Computed values

clean copper (111) surface, reaction Ru(EtCp)2 → C14H17Ru* + H* (by C-H scission; Ru(EtCp)2 = bis(ethylcyclopentadienyl)ruthenium) at a full inhibitor layer of imidazole (bound by imidazole → C3H3N2* + ½ H2; 6.1 per nm²), less one molecule per cell,, 1.48 nm² cell
functional: r2SCAN+rVV10
remark: not checked against measurements
E_TS relative to the separated reactants: 1.44 eV
activation energy from the adsorbed state: 2.23 eV
increase in TS energy caused by the inhibitor, relative to the uninhibited surface, each at its best site: 1.48 eV
E(adsorbed products) − E(separated reactants): 0.36 eV

clean ruthenium (10-10) surface, reaction MoO2Cl2 → MoOCl2* + O* at a full inhibitor layer of aniline (bound by aniline → C6H6N* + ½ H2; 3.3 per nm²), 0.92 nm² cell
functional: optB88-vdW//r2SCAN+rVV10
remark: not checked against measurements; an unconfirmed saddle; its electronic state is in doubt; r2SCAN+rVV10's magnetism here may be an artefact; the inhibitors move aside, over an unknown barrier
E_TS relative to the separated reactants: -1.60 eV
increase in TS energy caused by the inhibitor, relative to the uninhibited surface, each at its best site: 2.04 eV

clean tungsten (110) surface, reaction MoCl5 → MoCl4* + Cl* at a full inhibitor layer of phenylphosphonic acid (bound by PhPO3H2 → PC6H6O3* + ½ H2; 2.0 per nm²), less one molecule per cell,, 1.48 nm² cell
functional: rev-vdW-DF2//r2SCAN+rVV10
remark: not checked against measurements; from a constrained structure, not a true saddle
E_TS relative to the separated reactants: -6.07 eV
activation energy from the adsorbed state: 0.06 eV
increase in TS energy caused by the inhibitor, relative to the uninhibited surface, each at its best site: 0.07 eV

amorphous HfO2 with 6.7 OH per nm², reaction O-H* + InMe3 → O-InMe2* + CH4 (InMe3 = trimethylindium) at a full inhibitor layer of aniline (bound by aniline + OH* → C6H6N* + H2O; 4.2 per nm²), less one molecule per cell,, 1.19 nm² cell
functional: optB88-vdW//r2SCAN+rVV10
remark: not checked against measurements; one patch of a glass that a learned potential made
E_TS relative to the separated reactants: -0.37 eV
activation energy from the adsorbed state: 0.51 eV
increase in TS energy caused by the inhibitor, relative to the uninhibited surface, each at its best site: 0.37 eV
E(adsorbed products) − E(separated reactants): -2.17 eV
ΔE, separated reactants → separated products: -1.92 eV

bare TiN(100), reaction Mo(cht)(CO)3 → Mo(cht)(CO)2* + CO* (and then CO leaves to the gas; Mo(cht)(CO)3 = tricarbonyl(cycloheptatriene)molybdenum) at a full inhibitor layer of ethanol (bound by EtOH → C2H5O* + ½ H2; 6.7 per nm²), 1.78 nm² cell
functional: r2SCAN+rVV10
remark: not checked against measurements; a higher saddle may lie on the way; from a constrained structure, not a true saddle
E_TS relative to the separated reactants: 1.82 eV
increase in TS energy caused by the inhibitor, relative to the uninhibited surface, each at its best site: 2.87 eV

OH-terminated amorphous SiO2 (4.1 OH nm⁻²), reaction O-H* + SiH2I2 → O-SiHI2* + H2 at a full inhibitor layer of (dimethylamino)trimethylsilane (bound by SiMe3(NMe2) + H* → SiC3H9* + C2H7N; 2.8 per nm²), 1.45 nm² cell
functional: ωB97M-V//r2SCAN+rVV10
remark: not checked against measurements; one patch of a glass that a learned potential made; the slab has a lower form
E_TS relative to the separated reactants: 1.78 eV
activation energy from the adsorbed state: 2.29 eV
increase in TS energy caused by the inhibitor, relative to the uninhibited surface, each at its best site: 0.95 eV
E(adsorbed products) − E(separated reactants): -0.65 eV
ΔE, separated reactants → separated products: -0.65 eV